dissociation of adsorbed SiF₂N(CH₃)₂ into adsorbed SiFN(CH₃)₂ and adsorbed F on the Ru/Si-terminated (110) surface of CsCl-type RuSi by harmonic transition-state theory on RPBE//rev-vdW-DF2 => log10 of the forward rate coefficient in s⁻¹ at 200 °C 7.1, log10 of the forward rate coefficient in s⁻¹ at 300 °C 8.3, log10 of the forward rate coefficient in s⁻¹ at 400 °C 9.2, log10 of the reverse reaction rate per site in s⁻¹ at unit coverages and 300 °C 13.1
W(CH₃)₃* dissociation to W(CH₃)₂* + CH₃* on Si-terminated WSi₂(112) (tetragonal phase) by harmonic transition-state theory on r2SCAN+rVV10//rev-vdW-DF2 (remark: the same calculation in rev-vdW-DF2 missed its lab check on barriers; the saddle has no imaginary mode on a rigid slab; further bonds break past the saddle) => log10 of the forward rate coefficient in s⁻¹ at 200 °C 9.7, log10 of the forward rate coefficient in s⁻¹ at 300 °C 10.2, log10 of the forward rate coefficient in s⁻¹ at 400 °C 10.6, log10 of the reverse reaction rate per site in s⁻¹ at unit coverages and 300 °C -9.5
the reaction Sc(CH3CH(CH2)CH3)Cp2* → ScCp2* + CH3CH(CH2)CH3* on Al/Sc-terminated Al3Sc(111) by harmonic transition-state theory on r2SCAN+rVV10//rev-vdW-DF2 (remark: the same calculation in rev-vdW-DF2 missed its lab check on barriers; a pose with a barely broken bond is lower) => log10 of the forward rate coefficient in s⁻¹ at 200 °C 10.9, log10 of the forward rate coefficient in s⁻¹ at 300 °C 11.4, log10 of the forward rate coefficient in s⁻¹ at 400 °C 11.7
the reaction HCl* → Cl* + H* on Si-terminated tetragonal MoSi2(112) precovered with 14.5 O per nm², 1.24 nm² cell by harmonic transition-state theory on RPBE//rev-vdW-DF2 (remark: the surface itself rearranges; the layer has a lower arrangement that the search missed; the layer rearranges into a higher form than its reference, and a lower one may exist; may include a further rebuilding of the surface) => log10 of the forward rate coefficient in s⁻¹ at 200 °C 2.5, log10 of the forward rate coefficient in s⁻¹ at 300 °C 4.0, log10 of the forward rate coefficient in s⁻¹ at 400 °C 5.1
dissociation of Al(CH₃)₃* into Al(CH₃)₂* and CH₃* on the Ru(0001) surface precovered with CH₃ at 5.9 nm⁻², 1.02 nm² cell by harmonic transition-state theory on optB88-vdW//rev-vdW-DF2 (remark: the same calculation in rev-vdW-DF2 missed its lab check on clean surfaces' barriers; the layer rearranges into a higher form than its reference, and a lower one may exist; may be too fast, as any rise to the separated fragments isn't counted) => log10 of the forward rate coefficient in s⁻¹ at 200 °C 10.4, log10 of the forward rate coefficient in s⁻¹ at 300 °C 11.0, log10 of the forward rate coefficient in s⁻¹ at 400 °C 11.4, log10 of the reactive sticking probability at 300 °C, assuming no blocking by the layer 0.0
Al(C₂H₅)* + H* → Al* + C₂H₆* on the Al-terminated RuAl(100) surface by harmonic transition-state theory on r2SCAN+rVV10//rev-vdW-DF2 (remark: the same calculation in rev-vdW-DF2 missed its lab check on barriers; a lower minimum lies just before the saddle) => lg(k_f/s⁻¹) at 200 °C, site-normalised, unit coverages -0.7, lg(k_f/s⁻¹) at 300 °C, site-normalised, unit coverages 1.8, lg(k_f/s⁻¹) at 400 °C, site-normalised, unit coverages 3.5
reaction star-C4* → CCC* + C* on Si-terminated PtSi(011) (axes b < a < c), star-C4: three bare carbon atoms around a fourth by harmonic transition-state theory on rev-vdW-DF2 (remark: this method missed its lab check on barriers; the surface itself rearranges) => log10 of the forward rate coefficient in s⁻¹ at 200 °C 6.3, log10 of the forward rate coefficient in s⁻¹ at 300 °C 7.5, log10 of the forward rate coefficient in s⁻¹ at 400 °C 8.4, log10 of the reverse reaction rate per site in s⁻¹ at unit coverages and 300 °C 1.1
reaction Ti(C6H6)2* → Ti(C6H6)* + C6H6* on Si-terminated C54-TiSi2(111) precovered with 17.6 Si per nm², 1.82 nm² cell by harmonic transition-state theory on rev-vdW-DF2 (remark: this method missed its lab check on clean surfaces' barriers; the layer is metastable; DFT didn't follow the whole path) => log10 of the forward rate coefficient in s⁻¹ at 200 °C 3.8, log10 of the forward rate coefficient in s⁻¹ at 300 °C 5.6, log10 of the forward rate coefficient in s⁻¹ at 400 °C 6.9, log10 of the reactive uptake coefficient per gas-surface collision at T = 300 °C -1.5
cyclo[C(CH₂CH₃)(SiH₃)CHCHCHCH]* → cyclo[C(CH₂CH₃)(SiH₂)CHCHCHCH]* + H* on the Si-terminated (111) surface of CoSi₂ by harmonic transition-state theory on r2SCAN+rVV10//rev-vdW-DF2 (remark: the same calculation in rev-vdW-DF2 missed its lab check on barriers) => log10 of the forward rate coefficient in s⁻¹ at 200 °C 10.0, log10 of the forward rate coefficient in s⁻¹ at 300 °C 10.0, log10 of the forward rate coefficient in s⁻¹ at 400 °C 9.9, log10 of the reverse reaction rate per site in s⁻¹ at unit coverages and 300 °C -2.5, log10 of the reactive uptake coefficient per gas-surface collision at T = 300 °C -2.1
the reaction H2O* + I* → HI* + OH* on Al/Co-terminated CoAl(110) by harmonic transition-state theory on optB88-vdW//rev-vdW-DF2 (remark: the same calculation in rev-vdW-DF2 missed its lab check on barriers) => lg(k_f/s⁻¹) at 200 °C, site-normalised, unit coverages -0.9, lg(k_f/s⁻¹) at 300 °C, site-normalised, unit coverages 1.3, lg(k_f/s⁻¹) at 400 °C, site-normalised, unit coverages 2.9, log10 of the reverse reaction rate per site in s⁻¹ at unit coverages and 300 °C 10.4
loss of one Cl atom from adsorbed AlClI₃ to the Al/Ir-terminated IrAl(110) surface, leaving AlI₃* and Cl* by harmonic transition-state theory on r2SCAN+rVV10//rev-vdW-DF2 (remark: the same calculation in rev-vdW-DF2 missed its lab check on barriers; a bond is so stretched that an adsorbate may be little more than its pieces; the path may rise further; the barrier may be far too high, as the path may not begin at the reactant's lowest pose; only an estimate, as no saddle converged) => log10 of the forward rate coefficient in s⁻¹ at 200 °C -4.4, log10 of the forward rate coefficient in s⁻¹ at 300 °C -1.5, log10 of the forward rate coefficient in s⁻¹ at 400 °C 0.5
formation of Al(Me-amd)(CH₃)* and CH₃* from Al(Me-amd)(CH₃)₂* at the Al/Rh-terminated (110) surface of RhAl, Me-amd: N,N'-dimethylacetamidinate by harmonic transition-state theory on optB88-vdW//rev-vdW-DF2 (remark: the same calculation in rev-vdW-DF2 missed its lab check on barriers) => log10 of the forward rate coefficient in s⁻¹ at 200 °C 10.2, log10 of the forward rate coefficient in s⁻¹ at 300 °C 10.6, log10 of the forward rate coefficient in s⁻¹ at 400 °C 10.9, log10 of the reverse reaction rate per site in s⁻¹ at unit coverages and 300 °C 6.8, log10 of the reactive uptake coefficient per gas-surface collision at T = 300 °C 0.0